{"compound": "Ti₃Be", "space_group": "No. 71", "method": "PBE", "average distance between Ti and its 12 nearest neighbours [Å]": 2.836}